First-principles data

* non-crystalline SiO2 with 4.1 surface OH groups per square nanometer, reaction C2H3O2* + NH3 → AcOH + NH2* at a full inhibitor layer of acetic acid (bound by AcOH + OH* → C2H3O2* + H2O; 3.4 per nm²), A = 1.45 nm², P = 10 Pa: transition-state theory on HSE06-D3(BJ)//r²SCAN+rVV10 (remark: r2SCAN+rVV10 missed its lab check on layers' densities and losses; a higher saddle may lie on the way; one patch of a glass that a learned potential made; the slab has a lower form) Arrhenius activation energy of the reaction from the adsorbed state (250 °C) 0.75 eV, log10 of the rate constant of the reaction from the adsorbed state in s⁻¹ (250 °C) 3.8, log10 of the reverse rate constant in s⁻¹ (250 °C) 7.5, log10 of the reaction probability per collision (250 °C) -8.0